With MACE-MPA-0 (machine-learned potential), we obtain for Ti4In2CO (P-3m1) a shear modulus (Hill average) of 64.26 GPa, a Young's modulus (Hill average) of 166.8 GPa, an elastic constant C11 of 212.2 GPa, an elastic constant C12 of 90.10 GPa, an elastic constant C13 of 95.60 GPa and an elastic constant C33 of 253.9 GPa.

With MACE-MPA-0 (machine-learned potential), we obtain for Sn2AlTaO6 (P4/mmm) a lowest optical phonon at the zone centre (negative if imaginary) of -147.5 cm⁻¹.

With r2SCAN+rVV10, we obtain for Mo3VS5Se3 (P3m1) a net moment of 0.08 μB/atom.

With SCAN, we obtain for BaAl2ZrO6 (R32) a hole mass (harmonic mean over directions) of 1.044 m_e.

With SevenNet-l3i5 (machine-learned potential), we obtain for LiCu3Al4O8 (C2) (-1% biaxial strain in the (010) plane) a volume of 11.6 Å³/atom.

Calculations on Sc3InN4 (P4/mmm) with PBE0 yield a calculated smallest direct gap of 2.075 eV.

With DFT-PBE, we obtain for Sn3Ge3N8 (R3) a mean electron mass of 0.12 m_e.

With PET-MAD-S 1.6 (machine-learned potential), we obtain for Ge3Si3N8 (C2) (+1% uniaxial strain along [100], other dimensions held) an energy relative to the unstrained cell of 1.473 meV/atom and a uniaxial stress, positive in tension of 4.547 GPa.